transition-state theory on HSE06-D3(BJ)//r2SCAN+rVV10 predicts that Hf(NO3)4 adsorbed on a full inhibitor layer of bis(dimethylamino)dimethylsilane (bound by SiMe2(NMe2)2 + H* → SiC4H12N* + C2H7N; 2.1 per nm²) on non-crystalline SiO<sub>2</sub> with 4.1 surface OH groups per square nanometer (in-plane cell area 1.45 nm², pressure of the gas 10 Pa) (remark: not checked against measurements; one patch of a glass that a learned potential made; the slab has a lower form; with estimated vibrations) has a log10 θ<sub>eq</sub> of the intact molecule at 250 °C, neglecting reactions of -9.7.
transition-state theory on r2SCAN+rVV10 predicts that tetrakis(dimethylamido)hafnium adsorbed on a full inhibitor layer of bis(dimethylamino)dimethylsilane (bound by SiMe2(NMe2)2 → SiC6H17N2* + ½ H2; 1.2 per nm²), less one molecule per cell, on clean Pt(111) (in-plane cell area 1.67 nm², pressure of the gas 10 Pa) (remark: not checked against measurements; with estimated vibrations) has a log10 θ<sub>eq</sub> of the intact molecule at 250 °C, neglecting reactions of 0.0.
transition-state theory on optB88-vdW//r2SCAN+rVV10 gives tetraisopropoxohafnium adsorbed on a full inhibitor layer of butanethiol (bound by BuSH → C4H9S* + ½ H2; 6.1 per nm²), less one molecule per cell, on clean Cu(111) (in-plane cell area 1.48 nm², pressure of the gas 10 Pa) (remark: not checked against measurements; with estimated vibrations) a log10 θ<sub>eq</sub> of the intact molecule at 250 °C, neglecting reactions of -4.8.
transition-state theory on rev-vdW-DF2//r2SCAN+rVV10 gives dicarbonyl(cyclopentadienyl)cobalt adsorbed on a full inhibitor layer of bis(dimethylamino)dimethylsilane (bound by SiMe2(NMe2)2 → SiC6H17N2* + ½ H2; 1.9 per nm²) on clean Ru(0001) (in-plane cell area 1.57 nm², pressure of the gas 10 Pa) (remark: not checked against measurements; it binds more strongly between the inhibitors; with estimated vibrations) a log10 θ<sub>eq</sub> of the intact molecule at 250 °C, neglecting reactions of -9.7.